Calculated properties

In vacancy in the interface region of Al2O3 on In-terminated InP(001), 1.2 Å into the InP from interface 1, the upper cation-terminated (001) face of InP against Al2O3, site bonded to 2 O + 2 P by HISS (remark: one site in one model; the defect moves or rebonds away from this site; includes a wider rearrangement of the stack; not converged with the cell's size; the same calculation in HSE06 missed its lab check) -> effective U for charge state 0 -0.20 eV